Simulation summary

With PBEsol on HSE06 geometries, we obtain for the Zn_Si–C_Si complex in elemental silicon (charge 0, spin 1, about C3v symmetry, nucleus: Si with 3 Si at 2.35 Å and 1 Zn at 2.55 Å, with the most spin, mean of 3 alike) (remark: the isotropic part lacks core polarization) a Fermi-contact hyperfine coupling a for silicon-29 of -42.1 MHz and a b(²⁹Si) (A∥ = a + 2b) of -10.7 MHz.